SrBi₂Te₄ (space group R3̄m), (0001) surface
functional: DFT (PBEsol)
ionization potential: 5.7 eV

BaCu2S2 (space group I41/amd)
functional: r2SCAN meta-GGA
ΔEf: -1.1 eV per atom

LiV₄O₁₀ (space group Pmn2₁)
functional: r2SCAN+U
ΔEf: -2.4 eV per atom

Tm₆Ni₂Ga (space group Immm)
functional: r2SCAN meta-GGA
width of the photon-energy range with indefinite permittivity: 0.00 eV
C* (CIE L*C*h): 5
L* colour parameter: 79
a* value: 0.00
yellowness (b*): 5
minimum ħω_p over polarizations: 1.63 eV

BaAgZn (space group P6₃/mmc), (101̄2) surface
functional: r2SCAN meta-GGA
γ_surf: 0.5 J/m^2

Ca₃Al₂As₄ (space group C2/c)
functional: r2SCAN meta-GGA
net magnetization: 0.0 Bohr magnetons per atom

AgZn₂BO₄ (space group I4̄2m)
functional: an optimally tuned hybrid (PBE-based)
tuned percentage of short-range HF exchange: 26.0 %
quadratic spread of the Wannier function used to tune the functional: 0.95 Å²

Y₂SCl₂ (space group R3̄m)
functional: linear response in r2SCAN
electron-phonon mass enhancement parameter λ: 0.73

Rh₃ZnB (space group Pm3̄m)
functional: r2SCAN meta-GGA
shear modulus of elasticity: 98.3 GPa
Young's modulus (Y): 255 GPa

AgZn₃ (space group P6̄m2), (101̄0) surface
functional: RPBE
remark: relaxed again to a volume 9% larger than its try's
Ead of H using RPBE: 0.46 eV

CdBeTe₂ (space group I4̄2d)
functional: HSE06 hybrid DFT
average volume per atom: 28 Å³/atom

LaSiTe₃ (space group P2₁/c)
functional: Meep, on r2SCAN with the gap of HSE06
efficiency of one zone of a flat lens at a wavelength of 365 nm: 11.4 %

PdPtSi₂ (space group P2₁/m)
functional: r2SCAN meta-GGA
shear modulus of elasticity: 76 GPa
Young's modulus (Y): 199 GPa

CuGaSiSe4 (space group I-4)
functional: HSE06 hybrid DFT
net magnetization: 0.0 Bohr magnetons per atom

Hf₃MoZn₂ (space group Cmmm), (021) surface
functional: r2SCAN meta-GGA
electron work function: 3.8 eV

Sc3SiTe2 (space group P-3m1)
functional: r2SCAN meta-GGA
ρ_calc: 4.82 g/cm3
E_compound − E_competing phases: 42 meV/atom
cohesion energy: 4.71 eV per atom
D(EF): 0.40 per eV per atom